Within HSE06, CdLi2O2 (P-3m1, trigonal) is found to have a calculated band gap of 3.61 eV.

Within r2SCAN, Rh4NbZr5 (P4/mmm, tetragonal) is found to have a plasma frequency of 4.43 eV, a rms Fermi velocity of 4.13 ×10⁵ m/s, a resistivity times mean free path of 11.0 ×10⁻¹⁶ Ω m², a lowest plasma frequency of 2.51 eV, a highest plasma frequency of 5.12 eV and a resistivity times mean free path along best axis of 8.29 ×10⁻¹⁶ Ω m².

Within r²SCAN+rVV10, PaPtKSe3 (Cmcm, orthorhombic) is found to have a mean electron effective mass of 12.00 m_e.

Within r2SCAN, Ga3FeBa (Pm-3m, cubic) is found to have a net magnetic moment of 0.00 μB/atom.

bismuth scandate (BiScO3) (Pnma, orthorhombic) was studied in r2SCAN, where its mean Bader charge (Bi) equals 1.91 e, its mean Bader charge (Sc) equals 2.10 e and its mean Bader charge (O) equals -1.34 e.

Pt2ZnAl (P4/mmm) was studied in r2SCAN, where its states at the Fermi level per eV per atom of its element (Pt 5d) equals 0.16, its states at the Fermi level per eV per atom of its element (Zn 3d) equals 0.009 and its states at the Fermi level per eV per atom of its element (Al 3p) equals 0.28.

Within r²SCAN+rVV10, MnCeRbS3 (Cmcm, orthorhombic) is found to have a net magnetic moment of 0.00 μB/atom.

Within r2SCAN, Ti4Co3Ni (R-3m) is found to have a net magnetic moment of 0.15 μB/atom.